First-principles data

monoclinic KVO2(SeO4)·3H2O [P21, monoclinic] by DFT-r2SCAN => hole mass (along b) 28 m_e
tetragonal AsKMg [P4/nmm, tetragonal] by r2SCAN+rVV10 => hole mass (in the ab plane) 0.55 m_e, hole mass (along c) 15 m_e
AlHSe [Pnnm] by r2SCAN+rVV10 => hole mass (along b) 1.0 m_e, hole mass (along c) 1.6 m_e, hole mass (along a) 1.7 m_e
monoclinic Na2S6Sr3U [C2/m, monoclinic] by r2SCAN+rVV10 => hole mass (along [101]) 6.1 m_e
SrCaNBr [R3m] by DFT-r2SCAN => hole mass (in the ab plane) 8.9 m_e, hole mass (along c) 34 m_e
triclinic C6H14F4N2O2Zr [P-1, triclinic] by r2SCAN+rVV10 => hole mass (at 13° from [111]) 3.8 m_e, hole mass (at 20° from [01−1]) 17 m_e, hole mass (at 11° from a) 31 m_e
C12H8N2O4S2 [C2/c] by r2SCAN+rVV10 => hole mass (at 12° from [101]) 11 m_e, hole mass (at 20° from [10−1]) 14 m_e, hole mass (along b) 18 m_e
InVSbF6 [P3] by r2SCAN+U+rVV10 => hole mass (in the ab plane) 31 m_e, hole mass (along c) 9.3 m_e
triclinic Cl6K2TlV [P-1, triclinic] by r2SCAN+U+rVV10 => hole mass (at 19° from [1−1−1]) 3.0 m_e, hole mass (at 15° from [11−1]) 7.1 m_e, hole mass (at 6° from [1−11]) 13 m_e
tetragonal At2Cs [I4/mmm, tetragonal] by r2SCAN+rVV10 => hole mass (in the ab plane) 4.4 m_e, hole mass (along c) 0.32 m_e
BaGaAlSe4 [P4/nbm] by r2SCAN+rVV10 => hole mass (in the ab plane) 0.99 m_e, hole mass (along c) 1.2 m_e
orthorhombic Ba2Br2O [Ibam, orthorhombic] by r2SCAN+rVV10 => hole mass (along a) 1.9 m_e, hole mass (along c) 3.5 m_e, hole mass (along b) 26 m_e
orthorhombic CuSe3SrTi [Cmcm, orthorhombic] by DFT-r2SCAN => hole mass (along a) 1.4 m_e, hole mass (along c) 4.5 m_e, hole mass (along b) 7.1 m_e
monoclinic Br6KMgV [C2/c, monoclinic] by r2SCAN+U+rVV10 => hole mass (along b) 8.8 m_e, hole mass (at 11° from the normal to the ab plane) 9.2 m_e, hole mass (at 11° from a) 13 m_e
Ga4SnSb2Te [I-42m] by r2SCAN+rVV10 => hole mass (in the ab plane) 0.31 m_e, hole mass (along c) 0.32 m_e
Rb3Sc3TiS8 [R-3m] by r2SCAN+rVV10 => hole mass (in the ab plane) 0.46 m_e, hole mass (along c) 14 m_e